According to DFT (r2SCAN), a Re_{W} center in 2H-WSe2 (2H polytype, at the measured lattice, charge -1, atom: Re with 6 Se at 2.46 to 2.55 Å and 2 W at 3.01 to 3.02 Å, part of the defect) has a ground-state q_Bader(Re) of 0.56 e.